TM predicts that O_i[0] in Cd3Se2Te in I-4m2 (30-atom supercell, elemental reference states) (remark: doubtful: it includes the strain energy of another functional's geometry) has an energy of formation of -0.14 eV.

r²SCAN predicts that a neutral O interstitial in TiPt in P4/mmm (32-atom cell, Ti-rich) has an energy of formation of -2.95 eV.

r²SCAN predicts that the (001) surface of WPd4 in I4/m (3.8 Å film) has a mean NN distance of 2.581 Å, an extent of the slab's atomic coordinates along the surface normal of 2.144 Å and a shortest interatomic distance of 2.581 Å.

optB86b-vdW predicts that the (100) face of AlBaCuSi2 in I-4m2 (d_slab = 6.5 Å) (remark: doubtful: it includes the strain energy of another functional's geometry) has a surface energy σ of 1.01 J/m².

MACE-MPA-0 (machine-learned potential) predicts that Vac_Cu[0] in AgCu2Ni in P4/mmm (32-atom supercell, elemental reference states) (remark: doubtful: it relaxed to a cell whose proportions differ from the given one's by over 8%) has an energy of formation of 1.08 eV.

rev-vdW-DF2 gives the (101) face of In5La4Y in P4/mmm (d_slab = 11.2 Å) a density of states N(E) averaged over approximately E_F ± 0.2 eV of 1.067 states/eV per atom.

HSE gives ordered In0.25Al0.75N in R3m a calculated max. energy gap near E_F of 2.541 eV and a calculated ε(lowest unoccupied) − ε(highest occupied) of 2.541 eV.

AM05 predicts that V substituting for W (12-fold site) in W in Pm-3n (1 in 32) (remark: doubtful: it includes the strain energy of another functional's geometry) has a substitution energy E_sub of -0.14 eV.

r²SCAN predicts that InAl2P2Sb in Imm2 has a CBM effective mass of 0.18 m0.

r2SCAN+SOC gives Cu4SnZn8 in C2/m a density of states N(E) averaged over approximately E_F ± 0.4 eV of 0.285 states/eV per atom.

GGA-PBEsol predicts that Vac_Ra[0] in O6OsRa2Y in I4/mmm (simulation box of 40 atoms) (remark: not the ground state; doubtful: the moment doesn't fit the electron count, so bands are partly filled on this k-mesh) has a density of states N(E) averaged over approximately E_F ± 0.4 eV of 0.392 states/eV per atom, a near-E_F spin polarization of 43.47 %, a net μ_spin per cell of 8.781 μB and a largest single-site spin moment (m_max) of 1.047 μB.

HSE12s gives a (100)-oriented slab of CNbTi2 (~10 Å thick, indexed on the ordered crystal's axes, outermost Ti replaced by Al) a workfunction of 4.36 eV.